DFT results

Task: estimate the HSE06 result for K7Ba4Bi5 (I-4, no. 82).
Answer: calculated direct gap Eg^dir 1.24 eV